DFT results

Within DFT (LDA), K3TiNb2O9 (P-3m1) is found to have an electronic density of states near the Fermi level (within about 0.4 eV) of 0.363 states/eV per atom.
Within DFT-HSE06, the point defect W_Ni in Ni (6.25% W doping) is found to have an electronic density of states near the Fermi level (within about 0.4 eV) of 0.416 states/eV per atom, a spin polarization near the Fermi level of -10.88 %, a total spin moment m_s of the cell of 10.37 μB and a maximum local spin moment of 1.143 μB.
Within DFT (LDA), Mg2AuAl (Fmmm) is found to have an electronic density of states near the Fermi level (within about 0.4 eV) of 0.350 states/eV per atom.
Within OFR2, C5 Hf1 Ta2 V2 (R3m) is found to have an electronic density of states near the Fermi level (within about 0.4 eV) of 0.373 states/eV per atom.
Sc8 Ta1 (I4/mmm) was studied in r2SCAN+SOC, where its electronic density of states near the Fermi level (within about 0.4 eV) equals 1.407 states/eV per atom.
Within DFT (LDA), a neutral Sc vacancy (11-fold site) in Sc5Ge3 (Fmmm) (32-atom cell) is found to have an electronic density of states near the Fermi level (within about 0.4 eV) of 1.001 states/eV per atom.
As1 Lu12 P1 S8 (Amm2) was studied in HISS, where its electronic density of states near the Fermi level (within about 0.4 eV) equals 0.388 states/eV per atom.
The point defect Hf_Ta (next to 4 Ta and 4 W) in Ta4 W3 (R-3m) (site fraction 1/16) was studied in AM05, where its electronic density of states near the Fermi level (within about 0.4 eV) equals 0.866 states/eV per atom.
Al2 Sb1 Zr5 (Fmmm) was studied in DFT-r2SCAN, where its electronic density of states near the Fermi level (within about 0.4 eV) equals 1.049 states/eV per atom.
Within rMS-RPBEl, Nb2 Ni1 S4 Te2 (C2/m) is found to have an electronic density of states near the Fermi level (within about 0.4 eV) of 0.235 states/eV per atom.
CaIrAlGa5 (P4mm) was studied in SCAN+rVV10, where its electronic density of states near the Fermi level (within about 0.4 eV) equals 0.336 states/eV per atom.
Within optB88-vdW, the point defect Vac_In^{×} in In1 Ni1 Sb1 (F-43m) (24-atom host supercell) (remark: doubtful) is found to have an electronic density of states near the Fermi level (within about 0.4 eV) of 0.449 states/eV per atom.
The point defect Y_Nb (6-fold site) in B2 Nb3 (P4/mbm) (site fraction 1/18) was studied in vdW-DF2, where its electronic density of states near the Fermi level (within about 0.4 eV) equals 0.391 states/eV per atom.
Within DFT-r2SCAN, a neutral C interstitial in CoCu2Al3 (P3m1) (54-atom cell) is found to have an electronic density of states near the Fermi level (within about 0.4 eV) of 0.393 states/eV per atom, a spin polarization near the Fermi level of -17.68 %, a total spin moment m_s of the cell of 7.515 μB and a maximum local spin moment of 1.108 μB.
Within MS1, Ru1 Ti3 (P4/mmm) is found to have an electronic density of states near the Fermi level (within about 0.4 eV) of 1.102 states/eV per atom.
Within HSE12, the point defect In_Sb in Pt1 Sb2 Zr6 (P31m) (site fraction 1/12) is found to have an electronic density of states near the Fermi level (within about 0.4 eV) of 0.464 states/eV per atom.